In3P2Sb in #156
functional: LDA+SOC
remark: doubtful: it includes the strain energy of another functional's geometry
energy of formation: -0.10 eV per atom